Within PET-OMat-S (machine-learned potential), Sb substituting for Ge in Co3PdGeSi3 (R3) (1 in 4) is found to have an energy of substitution of 1.40 eV.

Cobalt at the manganese position in L10-ordered IrMn (1 in 16) was studied in GGA-PBEsol, where its D(E) averaged from about 0.4 eV below to about 0.4 eV above E_F equals 1.089 states/eV per atom, its spin polarization ratio near the Fermi energy equals 4.10 %, its cell spin magnetic moment equals 0.227 μB and its max. atomic spin moment m_s equals 2.381 μB.

Within HSE06, a two-dimensional structure of ScInSe₃ (P3m1) (1 layer) (remark: doubtful) is found to have a conduction band minimum below the vacuum level of 3.64 eV.

PdNiSi2 (Pmc21) was studied in GGA-PBEsol, where its D(E) averaged from about 0.2 eV below to about 0.2 eV above E_F equals 0.245 states/eV per atom.

Within B3LYP, iodine at the sulfur position in antifluorite Rb₂S (12.5% I) (remark: doubtful: the k-mesh, or the interpolation on it, may be too coarse) is found to have a calculated maximum bandgap in the neighbourhood of the Fermi energy of 2.230 eV, a calculated energy of the lowest unoccupied state relative to the highest occupied state of 0.000 eV, a cell spin magnetic moment of 1 μB and a max. atomic spin moment m_s of 0.009 μB.

A two-dimensional structure of ZnSiS₃ was studied in PBE+D3(BJ), where its calculated band gap equals 0.00 eV.

Pb2HfTiO6 (I4/m) was studied in MACE-MPA-0 (machine-learned potential), where its average volume per atom equals 13.4 Å³ per atom.

Co substituting for Ni in NiTe2 (C2/m) (under -0.75% of biaxial strain in the (10-10) plane, 1 in 8) was studied in PBE+D2 (remark: doubtful: it includes the strain energy of another functional's geometry), where its energy of substitution equals 0.09 eV.